Calculated properties

- amorphous InGaZnO4 (cooled at 3 K/ps), O atom (bonded to 2 Ga and 1 Zn at 1.81 to 1.94 Å), defect-free, quenched sample 2: LAK on r²SCAN geometries (remark: such values missed their lab check; a learned potential made the glass) C_Q(¹⁷O) 5.44 MHz